r²SCAN predicts that an O vacancy holding two H in amorphous InGaZnO4 (cooled at 270 K/ps) (remark: a learned potential made the glass; not checked against measurements) has a σ of the lowest single-hop Em over sites (H transfer from metal to metal, charge 0) of 0.67 eV and a standard deviation over sites of the lowest single-jump migration barrier (two metal–H to one metal–H plus OH, charge 0) of 0.32 eV.

HSE gives an O vacancy holding two H in amorphous In-Ga oxide (In:Ga = 1:1) (remark: a learned potential made the glass; not checked against measurements; a larger cell would probably lower r2SCAN's barrier at some sites) a site-to-site standard deviation of the minimum single-hop activation energy for 2 M–H → H₂ (q = 0) of 0.15 eV.